r2SCAN gives HfTiNi [Cmcm] a number of electrons outside the atoms per formula unit of 0.18. r2SCAN predicts that Sr3Mg4In2 [C2/m] has a number of electrons outside the atoms per formula unit of 0.30.